Within SevenNet-l3i5 (machine-learned potential), a neutral O vacancy (site 2 of 4) in SnSi3O8 [C2] (24-atom cell, from the pure elements) is found to have a defect formation enthalpy ΔHf of 5.04 eV.
A neutral N vacancy (next to 2 In and 4 Sc) in BiSc2InN4 [P4/mmm] (32-atom cell, from the pure elements) was studied in SevenNet-0 (machine-learned potential), where its defect formation enthalpy ΔHf equals 2.00 eV.
Within r2SCAN meta-GGA, a neutral Hf_Nb center in Hf₂Ti₂NbN₅ [R3m] (40-atom cell, from the pure elements) (remark: doubtful) is found to have a defect formation enthalpy ΔHf of -1.65 eV.
Within PBE+D3, a neutral V_Ge center (site 1 of 2) in SiGe₅N₈ [I4̄] (28-atom cell, from the pure elements) (remark: doubtful: it includes the strain energy of another functional's geometry) is found to have a defect formation enthalpy ΔHf of 7.07 eV.
Within DFT (PBEsol), a neutral V_Cu center in CuRh₂S₄ [I4₁/amd] (28-atom cell, from the pure elements) is found to have a defect formation enthalpy ΔHf of 1.54 eV.
Within PBE+D3(BJ), a neutral Liᵢ center in NbWS₄ [P6̄m2] (24-atom cell, from the pure elements) is found to have a defect formation enthalpy ΔHf of -2.12 eV.
Within DFT-LDA, a neutral V vacancy in MoVS2Se2 [P-6m2] (24-atom cell, from the pure elements) (remark: doubtful: it includes the strain energy of another functional's geometry) is found to have a defect formation enthalpy ΔHf of 5.58 eV.
A neutral V_S center in LiGaSSe [P3m1] (36-atom cell, from the pure elements) was studied in PBE+D3 (remark: doubtful: it includes the strain energy of another functional's geometry), where its defect formation enthalpy ΔHf equals 2.50 eV.
A neutral V_Ge center (next to 2 Ge and 2 Sn) in SnGe₃ [P4̄m2] (32-atom cell, Ge-rich) was studied in DFT (PBEsol), where its defect formation enthalpy ΔHf equals 1.71 eV.
Within MACE-MPA-0+D3(BJ) (machine-learned potential), a neutral V_P center (site 5 of 6) in InGa₃B₂P₆ [P3m1] (36-atom cell, from the pure elements) is found to have a defect formation enthalpy ΔHf of 1.95 eV.
A neutral Ru-on-Si antisite in Ru2Si [Pnma] (24-atom cell, Ru-rich) was studied in DFT (PBE) (remark: doubtful: it includes the strain energy of another functional's geometry), where its defect formation enthalpy ΔHf equals 0.88 eV.
A neutral C vacancy (site 1 of 3) in 6H-SiC [P63mc] (48-atom cell, Si-rich) was studied in SevenNet-l3i5 (machine-learned potential), where its defect formation enthalpy ΔHf equals 2.35 eV.
Within DFT (PBE), a neutral V_Nb center in NbSi₂ [P3₂12] (27-atom cell, Nb-rich) (remark: doubtful: it includes the strain energy of another functional's geometry) is found to have a defect formation enthalpy ΔHf of 3.78 eV.
Within MACE-MPA-0 (machine-learned potential), a neutral V_Zn center in Y₂PtZn [P4/mmm] (32-atom cell, from the pure elements) is found to have a defect formation enthalpy ΔHf of 1.18 eV.
A neutral V_Cu center (site 3 of 4) in InCu₇O₄ [C2/m] (24-atom cell, from the pure elements) was studied in DFT-LDA (remark: doubtful: it includes the strain energy of another functional's geometry), where its defect formation enthalpy ΔHf equals 0.71 eV.
A neutral O interstitial in ScNbC2 [R-3m] (28-atom cell, from the pure elements) was studied in WC (remark: doubtful: it includes the strain energy of another functional's geometry), where its defect formation enthalpy ΔHf equals 0.35 eV.
A neutral V_Te center (site 1 of 6) in a sheet of Bi₃SbTe₆ (20-atom cell, from the pure elements) was studied in DFT (PBEsol), where its defect formation enthalpy ΔHf equals 1.30 eV.
Within r2SCAN+SOC, a neutral Hᵢ center in ZnCd₃Te₄ [P4̄3m] (32-atom cell, from the pure elements) (remark: doubtful: it includes the strain energy of another functional's geometry) is found to have a defect formation enthalpy ΔHf of 2.46 eV.
Within DFT (PBE), a neutral Fe-on-Ni antisite in Fe6PtNi [Fm-3m] (32-atom cell, from the pure elements) is found to have a defect formation enthalpy ΔHf of 0.42 eV.
Within SevenNet-l3i5 (machine-learned potential), a neutral V_Ge center (site 3 of 3) in Ge₃Si [R3̄m] (32-atom cell, Si-rich) is found to have a defect formation enthalpy ΔHf of 1.34 eV.
Within r2SCAN meta-GGA, a neutral V_Mo center in TaMoSe₄ [Cm] (36-atom cell, from the pure elements) (remark: doubtful: it includes the strain energy of another functional's geometry) is found to have a defect formation enthalpy ΔHf of 4.16 eV.
A neutral V_Ge center (site 2 of 4) in Sn₃SiGe₄ [P3m1] (32-atom cell, from the pure elements) was studied in PBE+D3(BJ) (remark: doubtful: it includes the strain energy of another functional's geometry), where its defect formation enthalpy ΔHf equals 1.23 eV.
A neutral V_O center in Al₂O₃ [R3̄] (40-atom cell, O-rich) was studied in MACE-MPA-0 (machine-learned potential), where its defect formation enthalpy ΔHf equals 7.68 eV.
A neutral V_Rb center in RbAuSe [Cmcm] (under +1.6% of biaxial strain in the (100) plane, 24-atom cell, from the pure elements) was studied in SCAN (remark: doubtful: it includes the strain energy of another functional's geometry), where its defect formation enthalpy ΔHf equals 3.07 eV.
Within DFT-LDA, a neutral Ga-on-Al antisite in Ga2AlAs3 [Imm2] (30-atom cell, from the pure elements) (remark: doubtful: it includes the strain energy of another functional's geometry) is found to have a defect formation enthalpy ΔHf of 0.29 eV.
A neutral Si_Sn center in Si₃Ge₂Sn [P3m1] (24-atom cell, from the pure elements) was studied in PET-MAD-S 1.6 (machine-learned potential), where its defect formation enthalpy ΔHf equals -0.38 eV.
Within DFT (PBE), a neutral S_Te center in Ba₄In₂S₅Te₂ [P4/mbm] (26-atom cell, from the pure elements) is found to have a defect formation enthalpy ΔHf of -0.30 eV.
A neutral Al vacancy (site 3 of 3) in ScAl3O6 [R3] (40-atom cell, from the pure elements) was studied in MACE-MPA-0 (machine-learned potential), where its defect formation enthalpy ΔHf equals 10.98 eV.
Within vdW-DF-C09, a neutral V_Cd center in CdSnF₆ [R3̄] (32-atom cell, from the pure elements) (remark: doubtful: it includes the strain energy of another functional's geometry) is found to have a defect formation enthalpy ΔHf of 9.07 eV.
A neutral V_O center (3-fold site) in MgTiO₃ [C2/m] (30-atom cell, from the pure elements) was studied in r2SCAN meta-GGA, where its defect formation enthalpy ΔHf equals 6.63 eV.
Within DFT-LDA, a neutral Ga_P center (site 2 of 3) in In₃Ga₂P₃As₂ [Imm2] (30-atom cell, from the pure elements) is found to have a defect formation enthalpy ΔHf of 2.12 eV.
Within r2SCAN meta-GGA, a neutral V_Y center in pyrochlore Y₂Zr₂O₇ (44-atom cell, from the pure elements) is found to have a defect formation enthalpy ΔHf of 15.19 eV.